r2SCAN+D3(BJ) predicts that orthorhombic ordered Cd0.25Hg0.75S0.5Te0.25Se0.25 in Amm2 (remark: doubtful: it includes the strain energy of another functional's geometry) has a formation energy referenced to the Amm2 phases of CdHg3S2Te2 and CdHg3S2Se2 of 12.89 meV atom⁻¹.